First-principles data

compound	symmetry	case	theory	remark	formation energy [eV]
WMoIrAg	Pmm2	neutral W-on-Ag antisite (next to 4 Ag, 6 Mo and 2 W), 32-atom cell, from the pure elements	DFT (r2SCAN)	-	-0.41
Zr2Cu2P3	P-1	neutral Cu vacancy (6-fold site), 28-atom cell, from the pure elements	hybrid DFT (HSE06)	doubtful: it includes the strain energy of another functional's geometry	0.41
SrAs2S4	P1	neutral copper interstitial, 35-atom supercell, referenced to the pure elements	vdW-DF-C09	doubtful: it includes the strain energy of another functional's geometry	0.27
SnHgCu2Se2Te2	Fmm2	neutral copper vacancy, 32-atom supercell, referenced to the pure elements	DFT (r2SCAN)	-	0.37
In3GaP3As	P3m1	neutral As vacancy, 32-atom cell, from the pure elements	WC	doubtful: it includes the strain energy of another functional's geometry	2.03
MoSi	P4/nmm	neutral Mo vacancy, 32-atom cell, Mo-rich	PET-MAD-S 1.6 (machine-learned potential)	-	2.90
AuScBaS3	P21/m	neutral sulfur vacancy (next to 1 Au and 2 Sc), 48-atom supercell, referenced to the pure elements	rev-vdW-DF2	doubtful: it includes the strain energy of another functional's geometry	1.91
NbNi5	F-43m	neutral Ni-on-Nb antisite, 24-atom cell, Nb-rich	DFT (PBEsol)	-	3.53
GaNi3LaB	P-31m	neutral antisite gallium on the boron sublattice, 36-atom supercell, referenced to the pure elements	DFT (PBEsol)	-	1.29
Zn2Cd3Mg3S8	P-4	neutral zinc vacancy (site 2 of 2), 32-atom supercell, referenced to the pure elements	DFT (r2SCAN)	-	4.86
Ge2BiSb3Te8	Cm	neutral interstitial antimony, 42-atom supercell, referenced to the pure elements	DFT (LDA)	doubtful: it includes the strain energy of another functional's geometry	1.28
RuZr2Ge2	P4/mbm	neutral zirconium vacancy, 30-atom supercell, referenced to the pure elements	hybrid DFT (HSE06)	doubtful: it includes the strain energy of another functional's geometry	3.82
CuAgLaGe2	I-4m2	neutral lanthanum vacancy, 25-atom supercell, referenced to the pure elements	DFT (r2SCAN)	-	4.65
aluminate sodalite Al6Cd4O12S	-	neutral antisite cadmium on the aluminum sublattice, 46-atom supercell, referenced to the pure elements	SevenNet-l3i5 (machine-learned potential)	-	7.42
RuTiO3	R-3	neutral ruthenium vacancy, 40-atom supercell, referenced to the pure elements	r2SCAN+D3(BJ)-ATM	-	-1.22
BiHgCsF6	P312	neutral interstitial fluorine, 27-atom supercell, referenced to the pure elements	DFT (r2SCAN)	-	-1.06